Calculated properties

Ga- and F-doped o-Hf0.5Zr0.5O2 (Pca2₁), Ga on 6.25% of cation sites and F on 3.12% of anion sites, no applied stress, one quasirandom Hf15Zr15Ga2O62F2 supercell, single-domain homogeneous reversal, Pbcm-mediated, O crossing from one side of the cation planes to the other | GGA-PBEsol (remark: not checked against measurements) | switching barrier: 136.8 meV per formula unit | energy of the reversed state relative to the start, with the dopants left in place: -0.4 meV per formula unit | spontaneous polarization (half the charge switched along c): 70.1 μC/cm²
wurtzite AlN with B on 8.33% of the cation sites, (0001) film at +1% biaxial strain, one quasi-random Al44B4N48 cell, lowest unconstrained path found for polarization reversal in 48 formula units | r²SCAN (remark: not checked against measurements) | switching barrier: 78.3 meV per formula unit